Computed values

Calculations on the gas-phase dissociation SnEt2Cl2⁺ → SnEt2Cl + Cl⁺ with ωB97M-V//ωB97X-D3(BJ) (remark: not checked against measurements) yield a dissociation energy (T = 0 K) of 7.97 eV.
Calculations on the gas-phase dissociation W(SiMe3)F5⁺ (rearranged) → WF5⁺ + SiMe3 with ωB97M-V//ωB97X-D3(BJ) (remark: not checked against measurements) yield a dissociation energy (T = 0 K) of 4.47 eV.
Calculations on the gas-phase dissociation InCl(NH3)⁻ (in loosely held pieces) → In(NH3)⁻ (as loosely held pieces) + Cl with ωB97M-V//ωB97X-D3(BJ) (remark: not checked against measurements) yield a dissociation energy (T = 0 K) of 4.64 eV.
With ωB97M-V//ωB97X-D3(BJ), we obtain for the gas-phase dissociation InCl2(NMe2)⁻ → InCl(NMe2)⁻ + Cl (remark: not checked against measurements) a dissociation energy (T = 0 K) of 3.02 eV.
With ωB97M-V//ωB97X-D3(BJ), we obtain for the dissociation of IrOCl₄⁻ into IrCl₄⁻ and O in the gas phase (remark: not checked against measurements; unsure, as CCSD(T) disagrees) a dissociation energy (T = 0 K) of 2.83 eV.
With ωB97M-V//ωB97X-D3(BJ), we obtain for the gas-phase dissociation GaBr3(PMe3)⁻ → GaBr2(PMe3) + Br⁻ (remark: not checked against measurements) a dissociation energy (T = 0 K) of 1.47 eV.
With ωB97M-V//ωB97X-D3(BJ), we obtain for the gas-phase dissociation BMe3(NCMe)⁺ → BMe2(NCMe)⁺ + CH3 (NCMe: acetonitrile) (remark: not checked against measurements) a dissociation energy (T = 0 K) of 0.21 eV.
With ωB97M-V//ωB97X-D3(BJ), we obtain for the gas-phase dissociation GaMe3(NCMe)⁺ → GaMe3 + MeCN⁺ (NCMe: acetonitrile) (remark: not checked against measurements) a dissociation energy (T = 0 K) of 4.74 eV.
With ωB97M-V//ωB97X-D3(BJ), we obtain for OH⁺ formation by elimination of neutral MoOCl from gas-phase MoOCl(OH)⁺ (remark: not checked against measurements) a dissociation energy (T = 0 K) of 8.81 eV.
Calculations on the gas-phase dissociation MoCl(PMe3)⁺ → MoCl + PMe3⁺ with ωB97M-V//ωB97X-D3(BJ) (remark: not checked against measurements) yield a dissociation energy (T = 0 K) of 2.97 eV.
Calculations on the gas-phase dissociation ZrCp2Cl2⁻ → ZrCp2Cl + Cl⁻ with ωB97M-V//ωB97X-D3(BJ) (remark: not checked against measurements) yield a dissociation energy (T = 0 K) of 1.75 eV.
Calculations on the gas-phase dissociation As(OMe)⁺ → As⁺ + OCH3 with ωB97M-V//ωB97X-D3(BJ) (remark: not checked against measurements; an atom's spin-orbit lowering may be too small) yield a dissociation energy (T = 0 K) of 4.36 eV.
With ωB97M-V//ωB97X-D3(BJ), we obtain for the gas-phase dissociation MoO(Me-amd)⁻ → MoO + Me-amd⁻ (Me-amd: N,N'-dimethylacetamidinato) (remark: not checked against measurements; a ground state's spin is unsure) a dissociation energy (T = 0 K) of 3.25 eV.
Calculations on the gas-phase dissociation PO(OMe)2⁻ → PO(OMe)⁻ + OCH3 with ωB97M-V//ωB97X-D3(BJ) (remark: not checked against measurements) yield a dissociation energy (T = 0 K) of 3.86 eV.
With ωB97M-V//ωB97X-D3(BJ), we obtain for the gas-phase dissociation FeCpMe(CO)⁺ → FeMe(CO) + Cp⁺ (remark: not checked against measurements; a ground state's spin is unsure) a dissociation energy (T = 0 K) of 4.16 eV.
With ωB97M-V//ωB97X-D3(BJ), we obtain for the gas-phase dissociation CrOF4⁻ → CrOF3 + F⁻ (remark: not checked against measurements; the double hybrid and the other functionals disagree) a dissociation energy (T = 0 K) of 3.78 eV.
Calculations on the gas-phase dissociation BH3(py)⁻ → BH2(py)⁻ + H (py: pyridine) with ωB97M-V//ωB97X-D3(BJ) (remark: not checked against measurements) yield a dissociation energy (T = 0 K) of 3.09 eV.
Calculations on the gas-phase dissociation MgCp(NHMe)⁺ → MgCp + NHMe⁺ (rearranged) with ωB97M-V//ωB97X-D3(BJ) (remark: not checked against measurements) yield a dissociation energy (T = 0 K) of 1.85 eV.
With ωB97M-V//ωB97X-D3(BJ), we obtain for the gas-phase dissociation NiCl2(SMe2)⁺ → NiCl2⁺ + Me2S (remark: not checked against measurements; a ground state's spin is unsure; spin-contaminated) a dissociation energy (T = 0 K) of 3.17 eV.
Calculations on the gas-phase dissociation SiH2(NMe3)⁻ (in loosely held pieces) → SiH(NMe3) + H⁻ with ωB97M-V//ωB97X-D3(BJ) (remark: not checked against measurements; the ion is at best metastable; a dipole-bound anion wouldn't show in this basis) yield a dissociation energy (T = 0 K) of 2.41 eV.
Calculations on the gas-phase dissociation Fe(CO)4(SMe2)⁻ (in loosely held pieces) → Fe(CO)4⁻ + Me2S with ωB97M-V//ωB97X-D3(BJ) (remark: not checked against measurements; the double hybrid and the other functionals disagree) yield a dissociation energy (T = 0 K) of 0.27 eV.
Calculations on the gas-phase dissociation TaF5(PH3)⁺ (in loosely held pieces) → TaF5⁺ + PH3 with ωB97M-V//ωB97X-D3(BJ) (remark: not checked against measurements) yield a dissociation energy (T = 0 K) of 4.08 eV.
With ωB97M-V//ωB97X-D3(BJ), we obtain for the gas-phase dissociation InH2(iPr)⁺ → InH2 + iPr⁺ (remark: not checked against measurements) a dissociation energy (T = 0 K) of 1.75 eV.
Calculations on the dissociation of gaseous SnHF₂⁺ into SnHF and F⁺ with ωB97M-V//ωB97X-D3(BJ) (remark: not checked against measurements) yield a dissociation energy (T = 0 K) of 11.99 eV.
Calculations on the reaction Ru(N₂)⁺(g) → Ru⁺(g) + N₂(g) with ωB97M-V//ωB97X-D3(BJ) (remark: not checked against measurements; an atom's spin-orbit lowering may be too small) yield a dissociation energy (T = 0 K) of 0.66 eV.
Calculations on the gas-phase dissociation InCl2(dmp)⁻ → InCl(dmp)⁻ + Cl (dmp: 3-dimethylaminopropyl) with ωB97M-V//ωB97X-D3(BJ) (remark: not checked against measurements) yield a dissociation energy (T = 0 K) of 3.25 eV.
Calculations on the gas-phase dissociation InMe2(NEt2)⁺ → InMe(NEt2) + CH3⁺ with ωB97M-V//ωB97X-D3(BJ) (remark: not checked against measurements) yield a dissociation energy (T = 0 K) of 5.75 eV.
With ωB97M-V//ωB97X-D3(BJ), we obtain for the gas-phase dissociation CF2=CFCH=CH2⁺ → C2F3⁺ + C2H3 (parent molecule: 1,1,2-trifluoro-1,3-butadiene) (remark: not checked against measurements; a ground state's spin is unsure) a dissociation energy (T = 0 K) of 6.49 eV.
Calculations on the gas-phase dissociation SiCl2I2⁻ → SiClI2 + Cl⁻ with ωB97M-V//ωB97X-D3(BJ) (remark: not checked against measurements) yield a dissociation energy (T = 0 K) of 2.42 eV.
With ωB97M-V//ωB97X-D3(BJ), we obtain for the gas-phase dissociation ZrCl3(OEt)⁺ → ZrCl3 + OEt⁺ (rearranged) (remark: not checked against measurements) a dissociation energy (T = 0 K) of 0.94 eV.
With ωB97M-V//ωB97X-D3(BJ), we obtain for the gas-phase dissociation AsHEt⁻ → AsH⁻ + C2H5 (remark: not checked against measurements) a dissociation energy (T = 0 K) of 2.32 eV.
With ωB97M-V//ωB97X-D3(BJ), we obtain for the gas-phase dissociation B2H6⁺ → BH3⁺ + BH3 (remark: not checked against measurements) a dissociation energy (T = 0 K) of 2.40 eV.